{"compound": "bare TiN(100) versus hydroxylated monoclinic ZrO2(-111), with 4.5 bridging OH per nm²", "system": "initial uptake of tetrakis(dimethylamido)zirconium after the inhibitor bis(dimethylamino)dimethylsilane (100 Pa; a layer with a one-molecule gap in each cell wherever it stays), precursor pressure at the surface 10 Pa", "method": "transition-state theory on rev-vdW-DF2//r2SCAN+rVV10 (no better than guessing on published processes)", "remark": "this method missed its lab check on sticking probabilities; first steps on ideal surfaces, not a film's selectivity; this approach missed its lab check on selectivity; uptake on TiN(100) may be too high", "log10 of the uptake rate on TiN(100) over that on ZrO2 (150 °C)": 0.4}